Within DFT-PBEsol, orthorhombic CuHf₃InIr₂Sb₂ (space group Imm2) is found to have a density of 12.26 g/cm³ and an energy above competing phases of 43 meV/atom. Within DFT (r2SCAN), orthorhombic magnesium aluminate (space group Imma) is found to have a density of 3.60 g/cm³, an energy above competing phases of 31 meV/atom and a cohesive energy of 6.12 eV/atom. Measurements on MgAl2O4 (Fd-3m) find a density of 3.6 g/cm³ and a cohesive energy of 6.101 eV per atom. TiTaFe4Al2 (space group P4/mmm) was studied in DFT (r2SCAN) (remark: the magnetic order is undecided), where its largest atomic moment equals 0.34 μB, its magnetisation equals 0.11 T, its size of the spin polarisation at Fermi level equals 85 % and its lead of parallel spins over the best other order equals 2 meV per magnetic atom. Within DFT (r2SCAN), the (0001) face of rhombohedral C₂MgSi₂ (space group R3̄m) is found to have a surface energy of 1.6 J/m2. Within DFT (r2SCAN), cubic yttrium hydride oxide (space group F4̄3m) is found to have a shear modulus of 80 GPa and a Young's modulus of 200 GPa. The (001) face of tetragonal La₂PbSb₂Te₃ (space group P4/nmm) was studied in RPBE (remark: on (001), O nearest to Pb, H to Te), where its barrier to splitting gaseous H2O in RPBE equals 1.71 eV, its barrier to splitting adsorbed H2O in RPBE equals 1.81 eV and its transition-state energy for splitting H2O in RPBE equals 1.71 eV. Within r2SCAN+U, with Gd³⁺ and U = 5 eV, cubic gadolinium gallium garnet (space group Ia3̄d) (U: 5, valence: 3) is found to have a position of the highest filled 4f level by r2SCAN+U of -4.5 eV and a position of the lowest empty 4f level by r2SCAN+U of 7.3 eV. tetragonal F₁₈Pb₃Y₄ (space group P4̄2₁c) was studied in DFT (r2SCAN), where its net magnetic moment equals 0.0 μB/atom.